Relaxed structures from a DFT study of N on O's site at the threading edge (a-type) dislocation in ZnO (P63mc)

They can include metastable forms and reference structures, such as a clean host or a free molecule. Learned potentials proposed many of the starting structures, and made any amorphous part.

The defect in the dipole's cell (NO339Zn340, charge -1), relaxed in r2SCAN:
680
Lattice="27.3351 0 0 1.646 28.0585 -0.0001 0 0 10.4225" pbc="T T T"
Zn 9.056 9.139 0.016
Zn 7.653 12.102 0.007
Zn 6.079 14.924 0.002
Zn 9.204 14.898 0.005
Zn 10.774 17.697 0.004
Zn 7.642 17.763 0.006
Zn 6.045 20.558 0.002
Zn 9.254 20.551 0.004
Zn 7.669 23.296 -0.001
Zn 21.272 19.59 0.141
O 6.162 9.289 1.94
O 4.548 12.024 1.949
O 21.292 14.099 1.931
O 18.246 14.217 1.942
O 24.333 14.26 1.93
O 27.324 14.553 1.942
O 19.781 16.984 1.899
O 22.761 17.031 1.92
O 16.835 17.317 1.939
O 25.726 17.374 1.91
O 1.409 17.597 1.947
O 18.487 20.155 1.923
O 24.017 20.221 1.93
O 27.052 20.378 1.943
O 16.279 0.241 1.985
O 19.656 0.174 1.984
O 23.043 0.21 1.982
O 12.86 0.416 1.988
O 26.487 0.356 1.983
O 2.605 0.539 1.989
O 9.43 0.619 1.995
O 6.032 0.663 1.995
O 17.978 2.913 1.984
O 21.346 2.892 1.982
O 14.596 3.018 1.986
O 24.734 2.954 1.982
O 0.833 3.104 1.985
O 11.172 3.216 1.993
O 4.289 3.317 1.994
O 7.727 3.45 2.008
O 19.678 5.63 1.979
O 23.012 5.643 1.977
O 16.346 5.695 1.981
O 26.369 5.735 1.977
O 12.986 5.84 1.984
O 2.438 5.919 1.979
O 9.554 6.11 1.998
O 5.913 6.243 2.001
O 21.324 8.431 1.967
O 18.139 8.472 1.97
O 24.508 8.499 1.965
O 14.998 8.613 1.971
O 27.641 8.668 1.963
O 11.946 8.823 1.968
O 3.329 8.913 1.954
O 9.086 9.187 1.96
O 19.753 11.28 1.956
O 22.859 11.297 1.953
O 16.679 11.422 1.96
O 25.925 11.471 1.953
O 1.594 11.729 1.953
O 13.664 11.656 1.964
O 10.712 11.94 1.96
O 7.657 12.116 1.961
O 15.254 14.49 1.954
O 12.265 14.734 1.962
O 2.987 14.8 1.952
O 6.081 14.929 1.964
O 9.21 14.905 1.967
O 13.834 17.548 1.959
O 4.502 17.728 1.963
O 10.773 17.701 1.968
O 7.644 17.763 1.97
O 21.175 20.011 1.987
O 15.515 20.353 1.951
O 2.853 20.492 1.961
O 9.25 20.546 1.971
O 12.421 20.476 1.964
O 6.046 20.551 1.97
O 21.333 22.741 1.966
O 17.824 22.887 1.969
O 24.843 22.935 1.963
O 14.38 23.113 1.972
O 28.277 23.12 1.968
O 4.32 23.241 1.976
O 11.012 23.241 1.978
O 7.669 23.283 1.98
O 19.618 25.521 1.981
O 22.996 25.516 1.98
O 16.195 25.684 1.981
O 26.452 25.678 1.978
O 2.565 25.853 1.981
O 12.762 25.886 1.985
O 5.981 25.974 1.986
O 9.369 25.985 1.987
Zn 24.357 16.119 2.542
Zn 19.771 18.799 2.546
Zn 22.695 18.887 2.491
Zn 25.584 19.23 2.543
Zn 19.595 21.754 2.511
Zn 23.12 21.904 2.516
Zn 19.657 2.048 2.602
Zn 16.266 2.119 2.602
Zn 23.052 2.087 2.6
Zn 26.483 2.235 2.602
Zn 12.843 2.3 2.604
Zn 2.605 2.423 2.605
Zn 9.402 2.512 2.608
Zn 6.034 2.556 2.609
Zn 17.999 4.783 2.605
Zn 21.348 4.763 2.604
Zn 24.709 4.828 2.602
Zn 14.638 4.89 2.605
Zn 0.772 4.977 2.602
Zn 11.223 5.09 2.609
Zn 4.228 5.192 2.61
Zn 7.721 5.353 2.614
Zn 19.721 7.496 2.607
Zn 22.935 7.509 2.605
Zn 16.528 7.554 2.609
Zn 26.126 7.591 2.603
Zn 1.907 7.731 2.602
Zn 13.4 7.673 2.609
Zn 10.371 7.847 2.612
Zn 4.895 7.934 2.604
Zn 18.174 10.33 2.605
Zn 21.313 10.291 2.601
Zn 24.447 10.358 2.599
Zn 15.093 10.47 2.605
Zn 27.516 10.525 2.597
Zn 12.082 10.679 2.602
Zn 3.18 10.763 2.591
Zn 9.132 11.025 2.62
Zn 6.122 11.112 2.611
Zn 19.738 13.132 2.591
Zn 22.865 13.152 2.585
Zn 16.662 13.277 2.593
Zn 25.924 13.331 2.582
Zn 13.672 13.517 2.596
Zn 1.574 13.59 2.585
Zn 10.682 13.786 2.609
Zn 4.569 13.865 2.604
Zn 7.636 13.953 2.617
Zn 21.293 15.942 2.554
Zn 18.206 16.063 2.574
Zn 15.256 16.351 2.587
Zn 27.304 16.418 2.57
Zn 12.255 16.588 2.603
Zn 2.99 16.653 2.595
Zn 6.079 16.779 2.609
Zn 9.19 16.755 2.612
Zn 16.94 19.174 2.58
Zn 13.936 19.406 2.595
Zn 1.308 19.454 2.585
Zn 4.458 19.586 2.6
Zn 7.645 19.622 2.606
Zn 10.82 19.559 2.604
Zn 16.07 22.158 2.554
Zn 26.586 22.195 2.558
Zn 2.65 22.347 2.584
Zn 12.675 22.327 2.585
Zn 6 22.416 2.597
Zn 9.332 22.409 2.598
Zn 21.304 24.609 2.578
Zn 17.876 24.747 2.579
Zn 24.757 24.789 2.581
Zn 14.437 24.981 2.59
Zn 28.211 24.985 2.59
Zn 4.297 25.112 2.598
Zn 11.044 25.111 2.6
Zn 7.676 25.154 2.603
Zn 19.6 27.399 2.594
Zn 23 27.394 2.594
Zn 16.179 27.564 2.596
Zn 26.442 27.552 2.597
Zn 2.563 27.731 2.6
Zn 12.748 27.768 2.601
Zn 5.99 27.854 2.604
Zn 9.366 27.865 2.608
Zn 7.588 8.348 2.782
O 22.75 18.824 4.442
O 22.87 13.138 4.546
O 25.941 13.31 4.547
O 21.284 15.92 4.51
O 18.188 16.039 4.533
O 24.39 16.083 4.505
O 27.327 16.399 4.541
O 19.773 18.758 4.489
O 16.965 19.17 4.548
O 25.599 19.212 4.516
O 16.265 2.138 4.592
O 19.657 2.066 4.59
O 23.052 2.108 4.589
O 12.841 2.32 4.595
O 26.483 2.259 4.589
O 2.606 2.444 4.595
O 9.406 2.516 4.603
O 6.032 2.559 4.603
O 18 4.797 4.586
O 21.347 4.777 4.584
O 24.706 4.844 4.583
O 14.639 4.905 4.589
O 0.77 4.994 4.585
O 11.223 5.105 4.597
O 4.236 5.209 4.598
O 7.734 5.315 4.614
O 19.72 7.499 4.575
O 22.932 7.513 4.573
O 16.528 7.556 4.575
O 26.12 7.593 4.569
O 1.898 7.729 4.563
O 13.399 7.673 4.573
O 10.368 7.846 4.571
O 4.871 7.929 4.556
O 7.563 8.044 4.625
O 18.167 10.323 4.568
O 21.31 10.286 4.565
O 24.45 10.35 4.562
O 15.082 10.459 4.57
O 27.523 10.513 4.562
O 12.07 10.672 4.57
O 3.187 10.761 4.558
O 9.106 10.967 4.571
O 6.138 11.068 4.557
O 19.731 13.119 4.551
O 16.646 13.26 4.557
O 13.656 13.503 4.566
O 1.593 13.576 4.555
O 4.587 13.844 4.562
O 10.663 13.76 4.571
O 7.635 13.928 4.571
O 15.248 16.338 4.557
O 3.007 16.638 4.562
O 12.244 16.572 4.571
O 9.186 16.741 4.576
O 6.086 16.767 4.573
O 1.314 19.443 4.559
O 13.943 19.393 4.569
O 4.462 19.581 4.573
O 7.647 19.617 4.579
O 10.821 19.55 4.577
O 19.489 21.855 4.565
O 23.147 21.936 4.554
O 16.032 22.168 4.568
O 26.605 22.204 4.565
O 12.662 22.331 4.58
O 2.658 22.356 4.577
O 6.003 22.423 4.583
O 9.329 22.415 4.585
O 21.302 24.6 4.592
O 17.863 24.783 4.582
O 24.759 24.812 4.581
O 14.429 25.002 4.585
O 28.214 25.008 4.583
O 4.298 25.131 4.587
O 11.04 25.127 4.589
O 7.675 25.169 4.59
O 19.599 27.415 4.592
O 23 27.411 4.59
O 16.174 27.59 4.591
O 26.443 27.577 4.588
O 2.564 27.756 4.591
O 12.746 27.786 4.594
O 5.989 27.871 4.595
O 9.365 27.88 4.597
Zn 22.791 17.001 5.124
Zn 23.997 20.181 5.128
Zn 16.282 0.247 5.204
Zn 19.656 0.179 5.206
Zn 23.038 0.219 5.202
Zn 12.861 0.43 5.205
Zn 26.482 0.375 5.204
Zn 2.603 0.559 5.207
Zn 9.431 0.625 5.209
Zn 6.029 0.671 5.21
Zn 17.979 2.922 5.207
Zn 21.346 2.902 5.206
Zn 14.597 3.029 5.205
Zn 24.732 2.969 5.203
Zn 0.833 3.123 5.202
Zn 11.171 3.23 5.204
Zn 4.293 3.341 5.202
Zn 7.725 3.432 5.207
Zn 19.678 5.635 5.204
Zn 23.012 5.649 5.201
Zn 16.344 5.699 5.201
Zn 26.374 5.741 5.192
Zn 12.976 5.843 5.19
Zn 2.459 5.927 5.175
Zn 9.525 6.124 5.172
Zn 5.975 6.306 5.153
Zn 21.324 8.432 5.206
Zn 18.14 8.47 5.208
Zn 24.505 8.497 5.203
Zn 15.001 8.605 5.208
Zn 27.633 8.66 5.2
Zn 11.951 8.816 5.208
Zn 3.307 8.913 5.198
Zn 9.057 9.139 5.228
Zn 6.151 9.258 5.21
Zn 19.752 11.279 5.206
Zn 22.861 11.298 5.2
Zn 16.674 11.416 5.206
Zn 25.927 11.467 5.198
Zn 13.661 11.649 5.205
Zn 1.59 11.726 5.195
Zn 10.698 11.918 5.21
Zn 4.55 12.011 5.202
Zn 7.653 12.102 5.219
Zn 21.298 14.102 5.192
Zn 18.239 14.208 5.195
Zn 24.345 14.26 5.185
Zn 15.25 14.487 5.196
Zn 27.328 14.55 5.183
Zn 12.256 14.722 5.208
Zn 2.991 14.793 5.2
Zn 6.08 14.924 5.214
Zn 9.204 14.898 5.217
Zn 19.78 16.948 5.191
Zn 16.845 17.321 5.183
Zn 25.722 17.37 5.171
Zn 13.839 17.539 5.206
Zn 1.404 17.59 5.196
Zn 4.498 17.726 5.211
Zn 10.774 17.697 5.216
Zn 7.642 17.763 5.218
Zn 18.56 20.139 5.188
Zn 15.549 20.348 5.199
Zn 27.024 20.366 5.188
Zn 2.837 20.494 5.206
Zn 12.437 20.475 5.21
Zn 6.041 20.557 5.213
Zn 9.255 20.551 5.215
Zn 21.315 22.677 5.196
Zn 17.829 22.894 5.182
Zn 24.817 22.926 5.189
Zn 14.39 23.121 5.197
Zn 28.259 23.127 5.195
Zn 4.311 23.254 5.206
Zn 7.667 23.295 5.21
Zn 11.017 23.251 5.207
Zn 19.624 25.51 5.196
Zn 22.987 25.506 5.196
Zn 16.199 25.694 5.199
Zn 26.44 25.686 5.2
Zn 2.558 25.87 5.205
Zn 12.766 25.898 5.205
Zn 5.977 25.988 5.209
Zn 9.369 25.997 5.21
Zn 21.265 19.639 5.281
O 21.295 14.128 7.144
O 24.328 14.284 7.143
O 19.797 17.018 7.134
O 22.761 17.065 7.056
O 25.719 17.38 7.136
O 21.227 20.015 7.091
O 18.518 20.156 7.139
O 24.011 20.207 7.068
O 27.036 20.37 7.148
O 16.279 0.241 7.196
O 19.656 0.174 7.195
O 23.042 0.21 7.194
O 12.859 0.417 7.199
O 26.485 0.355 7.194
O 2.604 0.538 7.199
O 9.429 0.619 7.206
O 6.032 0.663 7.207
O 17.979 2.914 7.195
O 21.346 2.893 7.193
O 14.597 3.018 7.198
O 24.734 2.955 7.193
O 0.832 3.104 7.196
O 11.172 3.217 7.204
O 4.289 3.317 7.205
O 7.727 3.45 7.219
O 19.679 5.632 7.19
O 23.012 5.645 7.188
O 16.347 5.697 7.192
O 26.368 5.737 7.188
O 12.987 5.841 7.196
O 2.437 5.92 7.19
O 9.554 6.11 7.209
O 5.912 6.244 7.213
O 21.324 8.437 7.179
O 18.14 8.477 7.181
O 24.507 8.503 7.177
O 15 8.616 7.182
O 27.639 8.671 7.175
O 11.946 8.824 7.18
O 3.329 8.914 7.166
O 9.086 9.187 7.171
O 6.161 9.289 7.151
O 19.756 11.292 7.168
O 22.858 11.307 7.163
O 16.681 11.428 7.172
O 25.922 11.48 7.165
O 1.593 11.731 7.164
O 13.665 11.658 7.175
O 10.713 11.94 7.172
O 4.547 12.024 7.16
O 7.657 12.116 7.173
O 18.251 14.23 7.153
O 15.257 14.493 7.166
O 27.323 14.556 7.152
O 12.267 14.735 7.174
O 2.986 14.801 7.164
O 6.08 14.929 7.175
O 9.211 14.905 7.178
O 16.842 17.32 7.15
O 13.839 17.547 7.171
O 1.405 17.595 7.159
O 4.5 17.727 7.175
O 10.775 17.7 7.18
O 7.644 17.762 7.181
O 15.532 20.349 7.16
O 2.845 20.488 7.171
O 6.044 20.55 7.181
O 9.251 20.545 7.183
O 12.427 20.473 7.175
O 21.32 22.74 7.195
O 17.818 22.892 7.172
O 24.838 22.927 7.172
O 14.379 23.111 7.182
O 28.275 23.116 7.177
O 4.319 23.239 7.186
O 11.012 23.24 7.189
O 7.668 23.282 7.191
O 19.618 25.52 7.191
O 22.996 25.516 7.19
O 16.193 25.686 7.191
O 26.448 25.674 7.188
O 2.564 25.852 7.191
O 12.762 25.886 7.195
O 5.98 25.973 7.197
O 9.368 25.985 7.199
Zn 19.56 21.795 7.728
Zn 23.121 21.87 7.746
Zn 19.658 2.048 7.813
Zn 16.266 2.119 7.813
Zn 23.052 2.087 7.812
Zn 26.482 2.234 7.813
Zn 12.843 2.3 7.815
Zn 2.604 2.423 7.816
Zn 9.402 2.512 7.819
Zn 6.034 2.555 7.82
Zn 18 4.784 7.816
Zn 21.348 4.764 7.815
Zn 24.709 4.829 7.813
Zn 14.639 4.891 7.816
Zn 0.771 4.977 7.813
Zn 11.224 5.09 7.82
Zn 4.228 5.192 7.821
Zn 7.721 5.353 7.825
Zn 19.722 7.498 7.818
Zn 22.935 7.512 7.816
Zn 16.53 7.557 7.82
Zn 26.124 7.594 7.814
Zn 1.905 7.733 7.813
Zn 13.402 7.674 7.821
Zn 10.371 7.848 7.823
Zn 4.895 7.935 7.816
Zn 18.178 10.336 7.815
Zn 21.313 10.298 7.811
Zn 24.445 10.364 7.809
Zn 15.096 10.473 7.817
Zn 27.512 10.53 7.808
Zn 12.083 10.68 7.813
Zn 3.179 10.764 7.803
Zn 9.132 11.025 7.831
Zn 6.121 11.112 7.822
Zn 19.747 13.148 7.801
Zn 22.863 13.164 7.792
Zn 16.67 13.284 7.805
Zn 25.915 13.343 7.794
Zn 13.675 13.518 7.808
Zn 1.571 13.592 7.798
Zn 10.683 13.787 7.82
Zn 4.568 13.866 7.816
Zn 7.636 13.954 7.828
Zn 21.322 15.979 7.781
Zn 18.223 16.078 7.79
Zn 24.324 16.149 7.776
Zn 15.264 16.354 7.803
Zn 27.297 16.42 7.79
Zn 12.258 16.589 7.815
Zn 2.987 16.654 7.809
Zn 6.078 16.779 7.821
Zn 9.191 16.755 7.824
Zn 19.848 18.848 7.797
Zn 22.693 18.908 7.809
Zn 16.968 19.176 7.794
Zn 25.552 19.243 7.784
Zn 13.949 19.407 7.805
Zn 1.294 19.454 7.797
Zn 4.453 19.586 7.809
Zn 7.645 19.622 7.816
Zn 10.824 19.559 7.814
Zn 16.066 22.158 7.768
Zn 26.584 22.189 7.767
Zn 2.648 22.345 7.794
Zn 12.674 22.326 7.796
Zn 6 22.415 7.807
Zn 9.332 22.408 7.808
Zn 21.306 24.612 7.796
Zn 17.873 24.752 7.79
Zn 24.754 24.78 7.796
Zn 14.436 24.98 7.801
Zn 28.209 24.982 7.799
Zn 4.296 25.111 7.808
Zn 11.044 25.11 7.811
Zn 7.675 25.153 7.814
Zn 19.6 27.399 7.806
Zn 23.001 27.393 7.806
Zn 26.441 27.548 7.807
Zn 16.178 27.565 7.807
Zn 2.562 27.729 7.81
Zn 12.748 27.768 7.812
Zn 5.989 27.854 7.815
Zn 9.366 27.864 7.818
Zn 7.588 8.349 7.994
O 21.301 15.898 9.731
O 18.187 16.034 9.746
O 24.376 16.066 9.731
O 19.714 18.77 9.728
N 22.74 18.844 9.696
O 25.65 19.238 9.743
O 16.264 2.139 9.803
O 19.657 2.067 9.801
O 23.052 2.109 9.8
O 12.841 2.321 9.807
O 26.484 2.262 9.8
O 2.607 2.445 9.806
O 9.405 2.517 9.814
O 6.032 2.559 9.814
O 17.999 4.796 9.797
O 21.346 4.777 9.795
O 24.707 4.843 9.794
O 14.638 4.905 9.8
O 0.771 4.994 9.796
O 11.223 5.105 9.809
O 4.237 5.21 9.809
O 7.734 5.316 9.825
O 19.719 7.497 9.786
O 22.932 7.51 9.783
O 16.527 7.555 9.786
O 26.121 7.591 9.779
O 1.899 7.729 9.774
O 13.399 7.673 9.784
O 10.368 7.846 9.782
O 4.871 7.93 9.767
O 7.563 8.045 9.837
O 18.165 10.32 9.778
O 21.309 10.28 9.775
O 24.451 10.344 9.772
O 15.082 10.459 9.781
O 27.524 10.511 9.772
O 12.07 10.672 9.782
O 3.186 10.762 9.769
O 9.106 10.967 9.782
O 6.138 11.068 9.769
O 19.728 13.111 9.761
O 22.871 13.121 9.752
O 16.646 13.259 9.768
O 25.943 13.304 9.757
O 13.657 13.504 9.778
O 1.589 13.577 9.767
O 4.585 13.845 9.774
O 10.663 13.76 9.783
O 7.634 13.928 9.782
O 15.251 16.341 9.771
O 27.318 16.402 9.758
O 3.003 16.64 9.775
O 12.245 16.572 9.783
O 9.186 16.741 9.787
O 6.085 16.767 9.784
O 16.939 19.178 9.759
O 1.335 19.449 9.77
O 13.932 19.395 9.778
O 4.47 19.581 9.783
O 7.649 19.617 9.789
O 10.818 19.55 9.787
O 19.477 21.877 9.778
O 23.179 21.997 9.766
O 16.029 22.175 9.781
O 26.622 22.223 9.774
O 12.66 22.333 9.791
O 2.665 22.36 9.787
O 6.005 22.424 9.794
O 9.329 22.415 9.796
O 21.301 24.613 9.805
O 17.86 24.791 9.792
O 24.769 24.83 9.792
O 14.427 25.005 9.795
O 28.221 25.017 9.792
O 4.301 25.133 9.797
O 11.04 25.128 9.8
O 7.676 25.17 9.801
O 19.598 27.418 9.803
O 23 27.414 9.802
O 16.173 27.593 9.802
O 26.446 27.585 9.798
O 2.566 27.76 9.801
O 12.745 27.788 9.805
O 5.99 27.873 9.806
O 9.365 27.881 9.808
Zn 16.281 0.248 10.415
Zn 19.656 0.179 10.416
Zn 23.039 0.219 10.413
Zn 12.86 0.431 10.417
Zn 26.485 0.378 10.415
Zn 2.605 0.561 10.419
Zn 9.43 0.626 10.42
Zn 6.03 0.673 10.421
Zn 17.979 2.922 10.418
Zn 21.346 2.902 10.417
Zn 14.597 3.03 10.416
Zn 24.733 2.968 10.414
Zn 0.834 3.124 10.413
Zn 11.17 3.231 10.416
Zn 4.295 3.342 10.413
Zn 7.725 3.433 10.418
Zn 19.678 5.634 10.415
Zn 23.012 5.648 10.412
Zn 16.344 5.698 10.412
Zn 26.375 5.74 10.403
Zn 12.975 5.843 10.401
Zn 2.46 5.928 10.386
Zn 9.525 6.124 10.383
Zn 5.976 6.307 10.364
Zn 21.323 8.428 10.417
Zn 18.139 8.467 10.418
Zn 24.506 8.493 10.414
Zn 15.001 8.605 10.418
Zn 27.633 8.659 10.411
Zn 11.951 8.817 10.419
Zn 3.307 8.914 10.409
Zn 6.151 9.259 10.421
Zn 19.752 11.274 10.416
Zn 22.861 11.287 10.413
Zn 16.674 11.415 10.416
Zn 25.928 11.463 10.407
Zn 1.588 11.727 10.406
Zn 13.662 11.65 10.415
Zn 10.698 11.918 10.421
Zn 4.55 12.011 10.414
Zn 21.301 14.088 10.399
Zn 18.242 14.206 10.405
Zn 24.339 14.249 10.391
Zn 15.252 14.489 10.405
Zn 27.32 14.553 10.392
Zn 12.256 14.722 10.419
Zn 2.988 14.794 10.41
Zn 19.798 16.947 10.368
Zn 22.787 17.064 10.353
Zn 16.854 17.329 10.39
Zn 25.695 17.385 10.356
Zn 13.841 17.541 10.415
Zn 1.395 17.595 10.403
Zn 4.496 17.727 10.421
Zn 23.96 20.146 10.371
Zn 18.536 20.165 10.392
Zn 15.533 20.356 10.411
Zn 27.053 20.39 10.402
Zn 2.851 20.499 10.417
Zn 12.43 20.478 10.421
Zn 21.337 22.676 10.38
Zn 17.826 22.905 10.405
Zn 24.832 22.936 10.394
Zn 14.387 23.126 10.41
Zn 28.271 23.139 10.408
Zn 4.316 23.258 10.417
Zn 11.016 23.253 10.419
Zn 19.623 25.512 10.408
Zn 22.99 25.505 10.406
Zn 16.196 25.697 10.411
Zn 26.447 25.694 10.411
Zn 2.563 25.876 10.416
Zn 12.765 25.9 10.417
Zn 5.979 25.99 10.42
Zn 9.369 25.999 10.421
